{"formula": "BaZn2(AsO4)2", "sg": "P2_1/c", "xc": "r²SCAN", "modulus of rigidity [GPa]": 19, "Young's modulus E [GPa]": 51}